{"compound": "NbRu3O8", "space_group": "C2/m", "system": "at 5 GPa", "method": "PBEsol+U", "calculated band gap [eV]": 0.0}
{"compound": "CdCN2", "space_group": "R-3m", "system": "+2.4% shear strain between [11-20] and [0001]", "method": "HSE06 hybrid DFT", "calculated band gap [eV]": 3.6}
{"compound": "SrSb2O4", "space_group": "R-3m", "method": "rev-vdW-DF2", "calculated band gap [eV]": 2.1}
{"compound": "RuBC", "space_group": "P21/m", "method": "DFT (PBEsol)", "calculated band gap [eV]": 0.0}
{"compound": "CrTiBr5", "space_group": "Immm", "method": "HSE06 hybrid DFT", "remark": "doubtful", "calculated band gap [eV]": 1.3}
{"compound": "Hf5Os4Co", "space_group": "P4/mmm", "system": "+3% biaxial strain in the (001) plane", "method": "r2SCAN meta-GGA", "calculated band gap [eV]": 0.0}
{"compound": "PtPdAuGa", "space_group": "P4mm", "method": "HSE06 hybrid DFT", "calculated band gap [eV]": 0.0}
{"compound": "ZrCoSi", "space_group": "Pnma", "system": "+3% biaxial strain in the (100) plane, other dimensions held", "method": "HISS", "calculated band gap [eV]": 0.0}
{"compound": "BaIrPtO6", "space_group": "P312", "system": "+0.5% biaxial strain in the (0001) plane", "method": "M06-SX", "calculated band gap [eV]": 1.5}
{"compound": "Zn3Sb2", "space_group": "P-3m1", "method": "HSE06 hybrid DFT", "calculated band gap [eV]": 0.0}
{"compound": "As2Ge3S3Te3", "space_group": "R3m", "method": "HSE12s", "calculated band gap [eV]": 0.0}
{"compound": "MgHg2ZnTe4", "space_group": "Pmm2", "system": "-1% uniaxial strain along [001]", "method": "rSCAN", "calculated band gap [eV]": 0.8}
{"compound": "Ta2AlC MAX phase", "space_group": "P63/mmc", "system": "at 15 GPa", "method": "HSE12s+SOC", "calculated band gap [eV]": 0.0, "expt.": "Ta2AlC (211 MAX phase, P63/mmc) at ambient pressure: band gap = 0 eV (a metal, no gap)"}
{"compound": "Ca2Rh3Pt", "space_group": "R-3m", "system": "at 5 GPa", "method": "optB88-vdW", "calculated band gap [eV]": 0.0}
{"compound": "CdO", "space_group": "Fm-3m", "system": "+1% biaxial strain in the (001) plane", "method": "HSE06 hybrid DFT", "calculated band gap [eV]": 0.8, "expt.": "unstrained CdO (Fm-3m): optical gap = 2.5 eV (direct)"}
{"compound": "CsNaBi2Ti4O12", "space_group": "Amm2", "method": "DFT (PBEsol)", "calculated band gap [eV]": 2.4}
{"compound": "LiBa2PtO6", "space_group": "I4/mmm", "method": "r2SCAN meta-GGA", "calculated band gap [eV]": 0.0}
{"compound": "RbRuS2", "space_group": "C2/c", "system": "at 1.5 GPa", "method": "LAK", "calculated band gap [eV]": 0.0}
{"compound": "MgHg2Zn3S6", "space_group": "Pmm2", "system": "at 2 GPa", "method": "evGW0@r2SCAN", "calculated band gap [eV]": 2.3}
{"compound": "Li14Mn2O9", "space_group": "P-3", "system": "+3% biaxial strain in the (0001) plane, other dimensions held", "method": "r2SCAN+rVV10", "calculated band gap [eV]": 2.3}
{"compound": "MgSnBi2", "space_group": "I-42d", "method": "TPSS", "calculated band gap [eV]": 0.0}
{"compound": "BaMgAg2V2O8", "space_group": "P-3", "method": "SCAN", "calculated band gap [eV]": 3.1}
{"compound": "Ca2Al3Ga5", "space_group": "Amm2", "system": "+1% biaxial strain in the (010) plane", "method": "DFT-LDA", "calculated band gap [eV]": 0.0}
{"compound": "C12H8N2Te4", "space_group": "P-1", "system": "at 2 GPa", "method": "r2SCAN meta-GGA", "calculated band gap [eV]": 0.0}
{"compound": "LuSnO", "space_group": "P4/nmm", "method": "WC", "calculated band gap [eV]": 0.0}
{"compound": "CrAs2Se6", "space_group": "R3", "system": "on the lattice of CrP2Se6", "method": "DFT-LDA", "calculated band gap [eV]": 0.0}
{"compound": "Sc2Ni2Zn", "space_group": "Immm", "method": "PBEsol+SOC", "calculated band gap [eV]": 0.0}
{"compound": "Ti4W5", "space_group": "P-3m1", "system": "-1% biaxial strain in the (10-10) plane", "method": "HSE06 hybrid DFT", "calculated band gap [eV]": 0.0}
{"compound": "MgZnSe2", "space_group": "P-6m2", "system": "+1% uniaxial strain along [0001]", "method": "PBEsol+D3(BJ)", "remark": "doubtful: so small a gap may close between the k-points", "calculated band gap [eV]": 0.1}
{"compound": "HfMn2Zn3", "space_group": "P4/mmm", "method": "AM05", "calculated band gap [eV]": 0.0}
{"compound": "InGa5B2Sb8", "space_group": "R3m", "method": "r2SCAN meta-GGA", "calculated band gap [eV]": 0.0}
{"compound": "Y4Sb3Te", "space_group": "Pmm2", "method": "DFT (PBEsol)", "calculated band gap [eV]": 0.0}